Computed values

Compound; Symmetry; System; Functional; Result
Co2Sb3(10-11) surface; R-3c, No. 167; 10.5-Å-thick slab; r²SCAN; mean density of states in a window of roughly ±0.2 eV centred on E_F 0.810 states/eV per atom
ScAuSi(11-20) surface; P-6m2, No. 187; 4.2-Å-thick slab; GGA-PBEsol; mean density of states in a window of roughly ±0.2 eV centred on E_F 0.822 states/eV per atom
HfTi4MoN6(100) surface; C2/m, No. 12; 13.6-Å-thick slab; HSE; mean density of states in a window of roughly ±0.2 eV centred on E_F 0.219 states/eV per atom
MgIrZn; I4mm, No. 107; -; GGA-PBEsol; "mean density of states in a window of roughly ±0.2 eV centred on E_F 0.259 states/eV per atom; ⟨v_F⟩ 7.453 10⁵ m/s; G_Hill 64.26 GPa; modulus of elasticity (Hill average) 162.7 GPa; elastic stiffness coefficient c11 186.9 GPa; elastic stiffness coefficient c12 112.4 GPa"